Computed values

| Formula | Case | Theory | Remark | Result |
|---|---|---|---|---|
| gaseous Co(MeCp)(C4H6)⁻ | doublet, rearranged, anion of: (butadiene)(methylcyclopentadienyl)cobalt | ωB97X-D3(BJ) | a ground state's spin is unsure | shortest d(Co–C) 1.962 angstrom |
| gaseous CoCp(PF3)⁻ | doublet, anion of: (cyclopentadienyl)(trifluorophosphine)cobalt | ωB97X-D3(BJ) | - | center-to-ligand d_min(Co–C) 2.180 angstrom; longest center-to-ligand Co–C distance 2.308 angstrom; distance between the cobalt and phosphorus atoms 1.935 angstrom; Cg–Co–P angle (Cg = Cp ring centroid) 173 deg |